[r2SCAN meta-GGA] Co₂Si₂Zr [I4/mmm]: DOS within ~0.2 eV of EF = 0.434 states/eV per atom
[r2SCAN meta-GGA] Al₂LaSb₂ [P3̄m1]: DOS within ~0.2 eV of EF = 0.593 states/eV per atom, isotropically averaged Drude plasma energy = 4.764 eV, unscreened plasma energy in the basal plane = 5.225 eV, unscreened plasma frequency along c = 3.675 eV, ρ0λ averaged over transport directions = 14.31 10⁻¹⁶ Ω m², basal-plane resistivity scaling figure of merit (ρ0λ) = 11.95 10⁻¹⁶ Ω m²
[DFT (PBEsol)] nickeline (AsNi): DOS within ~0.2 eV of EF = 0.555 states/eV per atom, Fermi-surface average of vF = 5.843 10⁵ m/s, modulus of rigidity (Hill average) = 53.54 GPa, VRH Young's modulus = 144.0 GPa, C11 = 214.7 GPa, C12 = 133.5 GPa
[PW91] AlB2-type YB2 [P6/mmm], -1% uniaxial strain along [11-20]: DOS within ~0.2 eV of EF = 0.325 states/eV per atom, Fermi-surface average of vF = 6.005 10⁵ m/s
[WC] NiRuSi₂Ti [I4̄m2]: DOS within ~0.2 eV of EF = 0.578 states/eV per atom
[DFT (PBEsol)] L12 Al₃Sc, -4.5% biaxial strain in the (110) plane: DOS within ~0.2 eV of EF = 0.326 states/eV per atom, Fermi-surface average of vF = 6.772 10⁵ m/s, isotropically averaged Drude plasma energy = 5.771 eV, ρ0λ averaged over transport directions = 12.66 10⁻¹⁶ Ω m², E_strain = 49.65 meV/atom, mean in-plane normal stress in the tension-positive convention = -11.25 GPa
[revPBE] TiAgGa2 [P4/mmm]: DOS within ~0.2 eV of EF = 0.440 states/eV per atom, Fermi-surface average of vF = 4.855 10⁵ m/s
[DFT (PBE)] Ir₂Sb [Fm3̄m]: DOS within ~0.2 eV of EF = 0.342 states/eV per atom, Fermi-surface average of vF = 9.538 10⁵ m/s, modulus of rigidity (Hill average) = 62.69 GPa, VRH Young's modulus = 170.1 GPa, C11 = 293.4 GPa, C12 = 150.8 GPa
[DFT (PBEsol)] CuPt [P6̄m2]: DOS within ~0.2 eV of EF = 0.420 states/eV per atom, Fermi-surface average of vF = 7.488 10⁵ m/s, modulus of rigidity (Hill average) = 82.59 GPa, VRH Young's modulus = 221.0 GPa, C11 = 396.1 GPa, C12 = 174.2 GPa
[DFT (PBE)] AgRu₃ [I4/mmm]: DOS within ~0.2 eV of EF = 1.371 states/eV per atom, Fermi-surface average of vF = 3.513 10⁵ m/s
[BLYP] Co₆MoTi [P6̄m2]: DOS within ~0.2 eV of EF = 0.923 states/eV per atom
[RPBE] CuIrNb₂ [Pmm2]: DOS within ~0.2 eV of EF = 0.835 states/eV per atom, Fermi-surface average of vF = 3.306 10⁵ m/s